DFT results

[DFT (PBEsol)] monoclinic ZnSnO2 (zinc tin oxide) in #8: electron band mass = 0.20 m_0
[DFT (PBEsol)] triclinic SnGeSi2O8 in #1: electron band mass = 0.69 m_0
[rSCAN] tetragonal CdIn2S4 (cadmium indium sulfide) in #82: electron band mass = 0.21 m_0 [expt.: CdIn2S4 (Fd-3m): electron mass 0.18 m_e]
[r2SCAN+rVV10] monoclinic Mg4ZnCd2O7 (magnesium zinc cadmium oxide) in #8: electron band mass = 0.28 m_0
[DFT (PBEsol)] triclinic ordered Ta0.5Nb1.5O5 in #1: electron band mass = 1.34 m_0
[rev-vdW-DF2] triclinic H5As3O10 in #2, atomically thin sheet, 2 ML: electron band mass = 0.62 m_0
[r2SCAN+D3(BJ)] hexagonal InTe (indium telluride) in #194, atomically thin sheet, 1L (remark: doubtful): electron band mass = 0.34 m_0
[DFT (PBEsol)] rhombohedral BaSrNF in #160: electron band mass = 0.67 m_0